MgO, arsenic at an interstitial site, charge -1 by DFT-r2SCAN → minimum principal value of the onsite force-constant tensor Φii of the arsenic atom 22.3 eV/Å², As self-force constant in the principal direction of intermediate stiffness 22.3 eV/Å², on-site force constant of As along the stiffest direction 38.1 eV/Å²
monoclinic HfO2 (P2_1/c), arsenic at an interstitial site, charge +3 by DFT-r2SCAN → minimum principal value of the onsite force-constant tensor Φii of the arsenic atom 26.6 eV/Å², As self-force constant in the principal direction of intermediate stiffness 33.4 eV/Å², on-site force constant of As along the stiffest direction 45.4 eV/Å²
β-Ga2O3 (C2/m), interstitial As, charge +5 by DFT-r2SCAN → minimum principal value of the onsite force-constant tensor Φii of the arsenic atom 31.3 eV/Å², As self-force constant in the principal direction of intermediate stiffness 32.1 eV/Å², on-site force constant of As along the stiffest direction 44.1 eV/Å²